First-principles data

intermetallic Fe2CoPd3 (space group No. 10)
functional: optB88-vdW+SOC
mean density of states in a window of roughly ±0.2 eV centred on E_F: 0.965 states/eV per atom
largest local spin magnetic moment μ_spin: 2.934 μ_B
max. abs. orbital moment on a single atom: 0.113 μ_B

Ba3AlO4F (space group No. 140)
functional: SevenNet-l3i5 (machine-learned potential)
lowest zone-centre optic mode frequency (negative when imaginary): 23.35 cm⁻¹

iron platinum fluoride (FePtF6) (space group No. 163), no spin
functional: PBEsol
cell volume per atom: 11.0 Å³/atom

intermetallic FeRh6Pd (space group No. 25)
functional: r2SCAN
remark: not the ground state
computed bandgap: 0.00 eV

ZnHg3S2Se2 (space group No. 42)
functional: PET-OMat-S (machine-learned potential)
Hill-averaged shear modulus G_H: 17.91 GPa
Young's modulus E in the Hill approximation: 47.83 GPa
VRH Poisson's ratio: 0.336
longitudinal acoustic velocity (polycrystalline average): 3.248 km/s
transverse acoustic velocity v_T in polycrystalline form: 1.616 km/s
θ_D from elastic constants: 180.2 K

RbKAuP (space group P21/m)
functional: PBEsol
ΔH_f: -0.46 eV per atom

BaLuO6I (space group P312)
functional: PBEsol+D3(BJ)
effective mass of electrons: 0.57 m_0

intermetallic TiNi2Zn (space group No. 123)
functional: LDA
remark: without LO-TO splitting
highest optical phonon frequency at Γ: 309 cm⁻¹

Tl2Ga2S3Te (space group Pm)
functional: r2SCAN
effective mass of electrons: 0.31 m_0

zinc cadmium mercury sulfide (Zn3CdHg2S6) (space group No. 1)
functional: PBEsol
computed smallest valence-to-conduction band gap at the same k-point: 0.886 eV

TiIr2 (space group Fd-3m)
functional: optB88-vdW
computed bandgap: 0.00 eV

platinum aluminum oxide (PtAlO4) (space group No. 109)
functional: r2SCAN
computed bandgap: 0.00 eV

TiMo3W2PtCu (space group No. 6)
functional: PBEsol
mean density of states in a window of roughly ±0.2 eV centred on E_F: 1.047 states/eV per atom

intermetallic Nb7Mo (space group No. 139)
functional: PBEsol
elastic stiffness constant C33: 281.4 GPa
elastic stiffness constant C44: 16.91 GPa
VRH Poisson's ratio: 0.434

intermetallic YFeGa (space group No. 129), +2% biaxial strain in the (110) plane
functional: PBEsol
remark: doubtful: two programs disagree under PBEsol
k at 589 nm: 2.698

manganese bismuth oxide (MnBi2O6) (space group No. 162)
functional: PBEsol
remark: not the ground state
cell volume per atom: 12.4 Å³/atom